With ωB97M-V//ωB97X-D3(BJ), we obtain for the gas-phase protolysis WOF2I2 + HI → WOFI3 + HF an Eckart tunneling coefficient of the highest-lying transition state at 100 °C of 1.4, an Eckart tunneling coefficient of the highest-lying transition state at 200 °C of 1.2, an Eckart tunneling coefficient of the highest-lying transition state at 300 °C of 1.1 and an Eckart tunneling coefficient of the highest-lying transition state at 400 °C of 1.1.